Calculated properties

| compound | symmetry | case | method | remark | result |
|---|---|---|---|---|---|
| ZnPt<sub>5</sub>Co<sub>4</sub> | P4/mmm, #123 | iron-for-platinum substitution (site 1 of 3), dopant: Fe, 10% | PBEsol | doubtful: differences from other cells or methods may come from unequal k-meshes, smearings or other settings | net spin moment of the cell 19.82 μB |
| Cd<sub>2</sub>RuC<sub>6</sub>N<sub>6</sub> | P-31m, #162 | gallium-for-cadmium substitution, 1/6 substitution | r2SCAN | - | net spin moment of the cell 1 μB; largest spin moment on one atom 0.215 μB |
| BiIn<sub>2</sub>RuO<sub>8</sub> | Cmmm, #65 | neutral ruthenium-on-indium antisite defect, 24 atoms per supercell | r2SCAN | doubtful: the cells may be in different spin or electronic states, so their differences needn't come from the stated change | net spin moment of the cell 6.972 μB; largest spin moment on one atom 1.640 μB |
| AlPtHfLi | F-43m, #216 | zinc-for-aluminum substitution, 1/8 substitution | optB88-vdW | doubtful | net spin moment of the cell 0.272 μB; largest spin moment on one atom 0.022 μB |
| Al<sub>3</sub>In<sub>4</sub>Sb<sub>7</sub> | Cm, #8 | neutral missing indium atom (site 1 of 4), 42 atoms per supercell | r²SCAN+rVV10 | doubtful: the moment doesn't fit the electron count, so bands are partly filled on this k-mesh | net spin moment of the cell 0.556 μB; largest spin moment on one atom 0.092 μB |
| GeBi4Te7 | P-3m1 | Pt substituting for Bi (site 2 of 2), 1 in 12 | r²SCAN+rVV10 | - | net spin moment of the cell 1 μB; largest spin moment on one atom 0.264 μB |
| Sr4P2ClBr | P2/m | neutral Li interstitial, 32-atom cell | DD-RSH-CAM | doubtful | net spin moment of the cell 0.000 μB; largest spin moment on one atom 0.000 μB |
| FeMnSr<sub>2</sub>O<sub>6</sub> | P4/mmm, #123 | neutral interstitial boron, 40 atoms per supercell | HSE12s | - | net spin moment of the cell 31 μB; largest spin moment on one atom 4.051 μB |
| WZnO<sub>4</sub> | P2/c, #13 | scandium-for-zinc substitution, dopant: Sc, 25% | r2SCAN | - | net spin moment of the cell 1 μB; largest spin moment on one atom 0.199 μB |
| AlVSc<sub>2</sub>O<sub>6</sub> | R3, #146 | tin-for-vanadium substitution, 1/4 substitution | TASK | - | net spin moment of the cell 7 μB; largest spin moment on one atom 2.184 μB |
| fergusonite TaLuO<sub>4</sub> | C2/c, #15 | niobium-for-lutetium substitution, 1/4 substitution | r2SCAN | - | net spin moment of the cell 2 μB; largest spin moment on one atom 1.458 μB |
| SnTiZrS<sub>6</sub> | - | bromine-for-sulfur substitution (site 1 of 2) in a sheet, 1/24 substitution | PBEsol | doubtful | net spin moment of the cell 0.998 μB |
| α-GaF<sub>3</sub> | - | neutral missing fluorine atom, 32 atoms per supercell | r2SCAN | - | net spin moment of the cell 1 μB; largest spin moment on one atom 0.056 μB |
| MoV<sub>2</sub>HfO<sub>6</sub> | R3, #146 | titanium-for-vanadium substitution (site 1 of 2), 1/8 substitution | r²SCAN-L | doubtful | net spin moment of the cell 7 μB; largest spin moment on one atom 2.179 μB |
| tetragonal GaAgS<sub>2</sub> | - | cadmium-for-gallium substitution, 1/8 substitution | LDA | doubtful | net spin moment of the cell 0.000 μB; largest spin moment on one atom 0.000 μB |
| ordered InSe<sub>0.75</sub>S<sub>0.25</sub> | P-6m2, #187 | arsenic-for-selenium substitution (site 2 of 3), 1/18 substitution | r²SCAN+rVV10 | doubtful | net spin moment of the cell 0.115 μB; largest spin moment on one atom 0.036 μB |
| orthorhombic BeSiN2 | Pna21 | Mn substituting for Be, 1 in 8 | PBEsol | - | net spin moment of the cell 5 μB; largest spin moment on one atom 3.751 μB |
| ordered Ga<sub>0.5</sub>Al<sub>0.5</sub>P<sub>0.75</sub>Sb<sub>0.25</sub> | Amm2, #38 | neutral missing phosphorus atom (site 2 of 2), 32 atoms per supercell | r²SCAN+D4 | - | net spin moment of the cell 1 μB; largest spin moment on one atom 0.111 μB |
| wolframite-type WMgO<sub>4</sub> | P2/c, #13 | bismuth-for-tungsten substitution, 1/8 substitution | v2-sregTM | - | net spin moment of the cell 1.003 μB; largest spin moment on one atom 0.264 μB |
| TiCu<sub>4</sub>Te<sub>4</sub> | I-42m, #121 | neutral missing titanium atom, 36 atoms per supercell | TASK | doubtful: the moment doesn't fit the electron count, so bands are partly filled on this k-mesh | net spin moment of the cell 0.750 μB; largest spin moment on one atom 0.068 μB |
| beta-TiAl<sub>2</sub>O<sub>5</sub> | - | ruthenium-for-titanium substitution, dopant: Ru, 16.7% | LDA | - | net spin moment of the cell 2 μB; largest spin moment on one atom 1.323 μB |
| Ir<sub>3</sub>Fe | Pm-3m, #221 | lead-for-iron substitution, 1/8 substitution | vdW-DF | doubtful: the result may owe much to the strain of another method's geometry | net spin moment of the cell 20.51 μB; largest spin moment on one atom 2.632 μB |
| ordered Mg<sub>0.25</sub>Cd<sub>0.5</sub>Hg<sub>0.25</sub>S | P3m1, #156 | neutral missing magnesium atom, 32 atoms per supercell | r2SCAN | doubtful: the moment doesn't fit the electron count, so bands are partly filled on this k-mesh | net spin moment of the cell 1.579 μB; largest spin moment on one atom 0.296 μB |
| KBaVF6 | P3m1 | neutral F vacancy (site 2 of 2), 27-atom cell | r²SCAN+D3(BJ) | - | net spin moment of the cell 7 μB; largest spin moment on one atom 2.022 μB |